Compound & System & Method & Remark & Specific resistance added to the clean boundary's [fΩ m²] & Specific resistance [fΩ m²] & Mean electron reflection probability [%] & Landauer conductance per area [×10¹⁵ S/m²] \\
\hline
Zn at the Σ3 (112)[1$\bar{1}$0] coherent twin boundary in bcc W & substituting for W, 1.36 solute atoms per nm² & r²SCAN + Landauer transport & this method missed its lab check on pure metals' clean boundaries; the functionals differ widely on the added resistance; may not be converged & 0.174 & 1.17 & 49.5 & 0.4233 \\
C solute at the fcc Ir Σ3 (111)[1$\bar{1}$0] STGB (coherent twin) & interstitial, 1.3 solute atoms per nm² & LAK + Landauer transport & the same calculation in r2SCAN missed its lab check on pure metals' clean boundaries; the solute hardly binds there; the solute's site lies off the boundary plane; may not be converged & 0.0368 & 0.136 & 20.2 & 1.484 \\